Simulation summary

When a neutral Co-on-Fe antisite in FeCoB2 [Pmn21] (32-atom cell) is calculated with GGA-PBEsol, the density of states within about 0.4 eV of the Fermi energy is 0.668 states/eV per atom, the spin polarization P close to the Fermi level is -47.89 %, the total spin moment per cell is 7.229 μ_B and the largest local magnetic moment (spin contribution) is 1.084 μ_B.
When a substitutional vanadium impurity at the Ge site in lithium orthogermanate (Li₄GeO₄) [Cmcm, #63] (on 1 of 4 sublattice sites) is calculated with revTPSS, the total spin moment per cell is 1 μ_B and the largest local magnetic moment (spin contribution) is 0.865 μ_B.
We ran GGA-PBEsol on Fe₅Mn (100) [P2/m, #10] (9.6 Å thin film) (remark: doubtful) and found that its net magnetic moment μ is 1.8 μ_B/atom.
We ran LDA on Sn₃CGe₂ [P3m1, #156] (remark: doubtful) and found that its density of states within about 0.2 eV of the Fermi energy is 0.105 states/eV per atom.
We ran GGA-PBEsol on ordered Ga₀.₅Al₀.₅As₀.₅Sb₀.₅ (112̄0) [R3m, #160] (6.3 Å thin film) and found that its surface energy γ is 0.7 J m⁻².
When PdTiSi₂ (100) [Pmn2₁, #31] (5.9 Å thin film) is calculated with r²SCAN (remark: doubtful: it includes the strain energy of another functional's geometry), the surface energy γ is 1.2 J m⁻².
When the point defect V_Ga× in Ga₂InAu₂ [P6₃/mmc, #194] (30-atom cell, chemical potentials of the pure elements) is calculated with r²SCAN, the defect formation energy is 1.0 eV.
We ran GGA-PBEsol on the point defect Al_Eu× in C15 Al₂Eu (in the aluminum-rich limit, using a cell of 24 atoms) and found that its defect formation energy is 0.4 eV.
We ran PBE0@PBE on InBPSb (112̄0) [P3m1, #156] (5.8 Å thin film) and found that its E_vac − E_CBM is 4.2 eV.
When a sheet of InTe [P63/mmc] (1 layer) is calculated with PBE+D3(BJ), the ionization potential is 5.5 eV.
We ran r²SCAN on Ga₂AlTiO₆ [R3, #146] (remark: doubtful: it includes the strain energy of another functional's geometry) and found that its TiAl₃O₆–TiGa₃O₆ mixing energy (R3 endmembers as reference) is 2.296 meV atom⁻¹.
When the point defect Ga_Sn in ordered Sn₀.₅Ge₀.₅Se₂ [P3̄m1, #164] (on 1 of 4 sublattice sites) is calculated with rev-vdW-DF2, the substitution energy is 0.3 eV.
When TiMoP2 [Imm2] is calculated with r²SCAN, the density of states within about 0.2 eV of the Fermi energy is 0.203 states/eV per atom and the average band velocity magnitude at E_F is 2.809 10⁵ m/s.
We ran r²SCAN on NiCoGeSi (010) [Pmn2₁, #31] (10.5 Å thin film) and found that its density of states within about 0.2 eV of the Fermi energy is 0.728 states/eV per atom.
We ran PET-OMat-S (machine-learned potential) on Cu₃Ag₂Cl₄Br [R3m, #160] and found that its ΔH_f is -0.5 eV per atom.
We ran GGA-PBEsol on Ta₂Se (100) [P4/nmm, #129] (6.7 Å thin film) and found that its density of states within about 0.2 eV of the Fermi energy is 0.875 states/eV per atom.